DFT results

L1₂-ordered AgPt$_3$ by revTPSS (remark: doubtful: it includes the strain energy of another functional's geometry) → energy of mixing from Pt and Ag in the Fm-3m structure 23.94 meV/atom
Ag-Pt compound AgPt in P4/mmm by DFT-LDA (remark: doubtful: the cell and its end members may not have kept one structure) → energy of mixing from Pt and Ag in the Fm-3m structure 62.62 meV/atom